Within r2SCAN, a neutral Ir vacancy in tetragonal Ir4Mg8Sr in No. 139 (simulation box of 52 atoms) (remark: doubtful: the cell's symmetry or starting geometry may have kept it from a lower structure) is found to have an average outward displacement of the defect's nearest neighbors of 0.045 Å and a max. displacement of host atoms of 0.117 Å.

A neutral Pd antisite on the Ni site in rhombohedral ZnNiPdSr in No. 160 (simulation box of 32 atoms) was studied in r2SCAN, where its average outward displacement of the defect's nearest neighbors equals 0.026 Å and its max. displacement of host atoms equals 0.058 Å.